## P(ads) on Ru(0001)
rev-vdW-DF2 results
d(P_ads–Ru_surf), shortest: 2.30 Å